With CCSD(T)//ωB97X-D3(BJ), we obtain for the gas-phase dissociative ionization e⁻ + IrMeCl3 → IrCl3 + CH3⁺ + 2 e⁻ (remark: not checked against measurements) a thermochemical threshold energy at 0 K of 12.07 eV. Calculations on the gas-phase dissociative ionization e⁻ + Cr(OH)2 → Cr(OH)⁺ + OH + 2 e⁻ with B2GP-PLYP-D3(BJ)//ωB97X-D3(BJ) (remark: not checked against measurements) yield a thermochemical threshold energy at 0 K of 11.65 eV. With B2GP-PLYP-D3(BJ)//ωB97X-D3(BJ), we obtain for the C₂F₅⁻ + CH₂OH channel of dissociative attachment to C₂F₅CH₂OH in the gas phase (parent molecule: 2,2,3,3,3-pentafluoro-1-propanol) (remark: not checked against measurements) a thermochemical threshold energy at 0 K of 2.03 eV. Calculations on the gas-phase dissociative ionization e⁻ + AlMe(NH2) → AlMe⁺ + NH2 + 2 e⁻ with ωB97M-V//ωB97X-D3(BJ) (remark: not checked against measurements) yield a thermochemical threshold energy at 0 K of 10.58 eV. With CCSD(T)//ωB97X-D3(BJ), we obtain for CoF⁻ formation by electron attachment to gas-phase CoOF with loss of a neutral oxygen atom (remark: not checked against measurements; some of this molecule's thresholds have a large triples correction) a thermochemical threshold energy at 0 K of 3.14 eV. Calculations on the gas-phase dissociative electron attachment e⁻ + SiF3(Me-amd) → SiF3⁻ + Me-amd (Me-amd: N,N'-dimethylacetamidinato) with B2GP-PLYP-D3(BJ)//ωB97X-D3(BJ) (remark: not checked against measurements) yield a thermochemical threshold energy at 0 K of 2.47 eV. Calculations on the gas-phase dissociative electron attachment e⁻ + Ta(NtBu)(NH2) → Ta(NtBu)⁻ + NH2 with B2GP-PLYP-D3(BJ)//ωB97X-D3(BJ) (remark: not checked against measurements; spin-contaminated) yield a thermochemical threshold energy at 0 K of 3.80 eV. Calculations on Co(CO)₃⁻ formation by electron attachment to gas-phase CoH(CO)₃ with loss of a neutral hydrogen atom with ωB97M-V//ωB97X-D3(BJ) (remark: not checked against measurements; unsure, as CCSD(T) disagrees; the double hybrid and the other functionals disagree) yield a thermochemical threshold energy at 0 K of 0.95 eV. Calculations on the gas-phase dissociative electron attachment e⁻ + GeMe3(CF3) → GeMe2(CF3) + CH3⁻ with r2SCAN-D4//ωB97X-D3(BJ) (remark: not checked against measurements) yield a thermochemical threshold energy at 0 K of 3.34 eV. Calculations on InCl₂(NH₃)⁻ formation by electron attachment to gas-phase InCl₃(NH₃) with loss of a neutral chlorine atom with B2GP-PLYP-D3(BJ)//ωB97X-D3(BJ) (remark: not checked against measurements) yield a thermochemical threshold energy at 0 K of 1.22 eV. With B2GP-PLYP-D3(BJ)//ωB97X-D3(BJ), we obtain for the gas-phase dissociative ionization e⁻ + TaH3 → TaH2 + H⁺ + 2 e⁻ (remark: not checked against measurements; a ground state's spin is unsure) a thermochemical threshold energy at 0 K of 16.73 eV. Calculations on the gas-phase dissociative ionization e⁻ + ReCl2 → ReCl + Cl⁺ + 2 e⁻ with ωB97M-V//ωB97X-D3(BJ) (remark: not checked against measurements; a ground state's spin is unsure) yield a thermochemical threshold energy at 0 K of 17.24 eV. With r2SCAN-D4//ωB97X-D3(BJ), we obtain for the electron-induced dipolar dissociation of gaseous C₃H₈ into C₂H₅⁺ and CH₃⁻ (parent molecule: propane) (remark: not checked against measurements) a thermochemical threshold energy at 0 K of 11.79 eV. With PBE0-D3(BJ)//ωB97X-D3(BJ), we obtain for the gas-phase dissociative ionization e⁻ + SiF3(NHtBu) → SiF2(NHtBu) + F⁺ + 2 e⁻ (remark: not checked against measurements) a thermochemical threshold energy at 0 K of 24.18 eV. Calculations on the electron-attachment-induced cleavage of vapor-phase CFI₃ into neutral CI₃ and the atomic fluorine anion with CCSD(T)//ωB97X-D3(BJ) (remark: not checked against measurements) yield a thermochemical threshold energy at 0 K of 0.81 eV. Calculations on the gas-phase ion-pair formation e⁻ + AlCl2(SMe) → AlCl(SMe)⁺ + Cl⁻ + e⁻ with PBE0-D3(BJ)//ωB97X-D3(BJ) (remark: not checked against measurements) yield a thermochemical threshold energy at 0 K of 8.67 eV.